Simulation summary

Calculations on Sn on the P site (SnP) in GaP (charge +1, spin 1, about C3v symmetry, nucleus: P with 4 Ga at 2.32 to 2.37 Å, 3.99 Å from the atom with the most spin, mean of 3 alike) with r2SCAN on HSE06 geometries (remark: the ground state is unsure; the isotropic part lacks core polarization) yield an A_iso(³¹P) of 7.22 MHz and an anisotropic part of the ³¹P hyperfine tensor, (A∥ − a_iso)/2 of 5.17 MHz.